{"formula": "tetragonal ordered CdSe0.5Te0.5", "sg": "P4/nmm, tetragonal", "case": "(100) slab, 6.3 Å slab", "xc": "r2SCAN meta-GGA", "surface energy [J/m2]": 0.55}
{"formula": "pyrite-type HAlO2", "case": "(001) slab, 4.8 Å slab", "xc": "DFT (PBEsol)", "surface energy [J/m2]": 0.60, "expt.": "HAlO2 (boehmite, Cmcm): mean surface energy 0.5 J/m² (surface enthalpy)"}
{"formula": "trigonal BaCd2P2", "sg": "P-3m1, trigonal", "case": "(10-11) slab, 6.9 Å slab", "xc": "RPBE", "remark": "doubtful: it includes the strain energy of another functional's geometry", "surface energy [J/m2]": 0.24}
{"formula": "orthorhombic TiVSi4", "sg": "Amm2, orthorhombic", "case": "(010) slab, 3.5 Å slab", "xc": "DFT (PBE)", "surface energy [J/m2]": 2.04}
{"formula": "Na2Li2TeSe", "sg": "R3m", "case": "(11-20) surface, 7.1 Å film", "xc": "PET-MAD-S 1.6 (machine-learned potential)", "surface energy [J/m2]": 0.32}
{"formula": "GaAl2P2As", "sg": "Imm2", "case": "(010) surface, 5.9 Å film", "xc": "PET-MAD-S 1.6 (machine-learned potential)", "surface energy [J/m2]": 1.07}
{"formula": "rhombohedral GaBAs2", "sg": "R3m, rhombohedral", "case": "(11-20) slab, 7.5 Å slab", "xc": "PBE+D3(BJ)", "remark": "doubtful: it includes the strain energy of another functional's geometry", "surface energy [J/m2]": 0.75}
{"formula": "orthorhombic NiCu3", "sg": "Pmmm, orthorhombic", "case": "(110) slab, 8.3 Å slab", "xc": "r2SCAN meta-GGA", "remark": "doubtful: it includes the strain energy of another functional's geometry", "surface energy [J/m2]": 1.71}
{"formula": "CoNiB2", "sg": "Amm2", "case": "(010) surface, 4.4 Å film", "xc": "PET-OMat-S (machine-learned potential)", "surface energy [J/m2]": 2.78}
{"formula": "wurtzite CdSe", "sg": "P63mc", "case": "(10-10) surface, 11.4 Å film", "xc": "MACE-MPA-0 (machine-learned potential)", "surface energy [J/m2]": 0.24}
{"formula": "fcc Pt", "case": "(001) slab, 9.9 Å slab", "xc": "revPBE", "remark": "doubtful: it includes the strain energy of another functional's geometry", "surface energy [J/m2]": 1.64, "expt.": "Pt (Fm-3m): mean surface energy 2.28 J/m² (solid at melting point)"}
{"formula": "hexagonal MoRu3", "sg": "P6_3/mmc, hexagonal", "case": "(0001) slab, 6.4 Å slab", "xc": "DFT (PBEsol)", "remark": "doubtful: it includes the strain energy of another functional's geometry", "surface energy [J/m2]": 2.89}
{"formula": "rutile TiO2", "sg": "P4_2/mnm, tetragonal", "case": "(110) slab, 6.6 Å slab", "xc": "DFT (PBE)", "surface energy [J/m2]": 0.27, "expt.": "TiO2 (rutile, P42/mnm): mean surface energy 2.2 J/m² (surface enthalpy)"}
{"formula": "tetragonal ordered Ti0.5Zr0.5N", "sg": "P4/mmm, tetragonal", "case": "(110) slab, 8.8 Å slab", "xc": "PET-OMAD-S (machine-learned potential)", "surface energy [J/m2]": 1.28}
{"formula": "monoclinic MgAl", "sg": "P2/m, monoclinic", "case": "(001) slab, 22.7 Å slab", "xc": "DFT (PBEsol)", "surface energy [J/m2]": 0.66}
{"formula": "hexagonal Sr3CrN3", "sg": "P6_3/m, hexagonal", "case": "(0001) slab, 7.8 Å slab", "xc": "r2SCAN meta-GGA", "remark": "doubtful: a reported test of magnetic order or of stability may not show what is said of it", "surface energy [J/m2]": 0.76}
{"formula": "tetragonal FeGa3", "sg": "P4_2/mnm, tetragonal", "case": "(001) slab, 9.7 Å slab", "xc": "DFT (PBEsol)", "remark": "doubtful", "surface energy [J/m2]": 2.04}
{"formula": "wolframite-type ScTaO4", "sg": "P2/c, monoclinic", "case": "(001) slab, 5.2 Å slab", "xc": "DFT (PBEsol)", "remark": "doubtful: it includes the strain energy of another functional's geometry", "surface energy [J/m2]": 1.29}
{"formula": "tetragonal TiNbCN", "sg": "P4/mmm, tetragonal", "case": "(110) slab, 6.5 Å slab", "xc": "DFT (PBEsol)", "surface energy [J/m2]": 1.57}
{"formula": "rhombohedral CdScInO4", "sg": "R3m, rhombohedral", "case": "(11-20) slab, 8.7 Å slab", "xc": "r2SCAN meta-GGA", "surface energy [J/m2]": 1.13}
{"formula": "NaTl-type LiCd", "sg": "Fd-3m, cubic", "case": "(111) slab, 3.8 Å slab", "xc": "BLYP", "remark": "doubtful: it includes the strain energy of another functional's geometry", "surface energy [J/m2]": 0.50}
{"formula": "orthorhombic CoNi2Si6", "sg": "Immm, orthorhombic", "case": "(100) slab, 5.6 Å slab", "xc": "SevenNet-0 (machine-learned potential)", "surface energy [J/m2]": 0.96}
{"formula": "cubic TiTaRe2", "sg": "Fm-3m, cubic", "case": "(110) slab, 4.5 Å slab", "xc": "PET-MAD-S 1.6 (machine-learned potential)", "surface energy [J/m2]": 3.22}
{"formula": "tetragonal NdRh2Si2", "sg": "I4/mmm, tetragonal", "case": "(100) slab, 4.1 Å slab", "xc": "DFT (PBEsol)", "surface energy [J/m2]": 2.02}
{"formula": "tetragonal Fe3Co2", "sg": "I4/mmm, tetragonal", "case": "(001) slab, 21.1 Å slab", "xc": "PET-OMat-S (machine-learned potential)", "surface energy [J/m2]": 2.69}
{"formula": "cubic TiNbRu2", "sg": "Fm-3m, cubic", "case": "(110) slab, 4.4 Å slab", "xc": "SevenNet-0 (machine-learned potential)", "surface energy [J/m2]": 1.15}
{"formula": "RhCo", "sg": "R-3m", "case": "(11-20) surface, 5.2 Å film", "xc": "MACE-MPA-0 (machine-learned potential)", "surface energy [J/m2]": 2.24}
{"formula": "Mg2AsI", "sg": "R3m", "case": "(11-20) surface, 8.8 Å film", "xc": "DFT-LDA", "remark": "doubtful: it includes the strain energy of another functional's geometry", "surface energy [J/m2]": 0.33}
{"formula": "orthorhombic ordered Hf0.5Ti0.5O2", "sg": "Pmn2_1, orthorhombic", "case": "(100) slab, 7.8 Å slab", "xc": "PBEsol+U", "remark": "doubtful: it includes the strain energy of another functional's geometry", "surface energy [J/m2]": 0.60}
{"formula": "rhombohedral PbGeCSi", "sg": "R3m, rhombohedral", "case": "(11-20) slab, 5.8 Å slab", "xc": "PET-OMat-S (machine-learned potential)", "surface energy [J/m2]": 0.90}
{"formula": "orthorhombic PtSi", "sg": "Pnma, orthorhombic", "case": "(100) slab, 11.2 Å slab", "xc": "DFT-LDA", "remark": "doubtful: it includes the strain energy of another functional's geometry", "surface energy [J/m2]": 1.85}
{"formula": "corundum-type In2S3", "case": "(10-11) slab, 5.5 Å slab", "xc": "DFT (PBE)", "surface energy [J/m2]": 0.27}